First-principles data

the Wannier-Mott model (on r2SCAN's masses and permittivity) predicts that InCu₂BSe₄ (I-4) (remark: by the Wannier-Mott model) has a computed exciton binding energy E_b accounted for in the optical band gap of 0.01 eV.
the Wannier-Mott model (on r2SCAN's masses and permittivity) gives Ga₂InAg₃Se₆ (I-4) (remark: by the Wannier-Mott model) a computed exciton binding energy E_b accounted for in the optical band gap of 0.01 eV.
the Wannier-Mott model (on r2SCAN's masses and permittivity) predicts that NaSi (C2/c) (remark: by the Wannier-Mott model) has a computed exciton binding energy E_b accounted for in the optical band gap of 0.05 eV.
the Wannier-Mott model (on r2SCAN's masses and permittivity) gives LiSmS2 (I41/amd) (remark: by the Wannier-Mott model; 4f levels left out) a computed exciton binding energy E_b accounted for in the optical band gap of 0.09 eV.
the Wannier-Mott model (on r2SCAN's masses and permittivity) predicts that As₂Te₂Se (R-3m) (remark: by the Wannier-Mott model) has a computed exciton binding energy E_b accounted for in the optical band gap of 0.00 eV.
the Wannier-Mott model (on r2SCAN's masses and permittivity) gives ordered Hg₀.₂₅Zn₀.₇₅O (Pmn2₁) (remark: by the Wannier-Mott model) a computed exciton binding energy E_b accounted for in the optical band gap of 0.01 eV.
the Wannier-Mott model (on r2SCAN's masses and permittivity) gives ZrCaN₂ (R-3m) (remark: by the Wannier-Mott model) a computed exciton binding energy E_b accounted for in the optical band gap of 0.03 eV.
the Wannier-Mott model (on r2SCAN's masses and permittivity) predicts that AsTeS₂ (P1) (remark: by the Wannier-Mott model) has a computed exciton binding energy E_b accounted for in the optical band gap of 0.08 eV.
the Wannier-Mott model (on r2SCAN's masses and permittivity) predicts that Ir₃Si₅ (P2₁/c) (remark: by the Wannier-Mott model) has a computed exciton binding energy E_b accounted for in the optical band gap of 0.05 eV.
the Wannier-Mott model (on r2SCAN's masses and permittivity) gives BiSb₃S₆ (Pmc2₁) (remark: by the Wannier-Mott model) a computed exciton binding energy E_b accounted for in the optical band gap of 0.03 eV.
the Wannier-Mott model (on r2SCAN's masses and permittivity) gives Zn2SnS4 (I-42m) (remark: by the Wannier-Mott model) a computed exciton binding energy E_b accounted for in the optical band gap of 0.07 eV.
the Wannier-Mott model (on r2SCAN's masses and permittivity) predicts that zinc-blende AlAs (remark: by the Wannier-Mott model) has a computed exciton binding energy E_b accounted for in the optical band gap of 0.02 eV.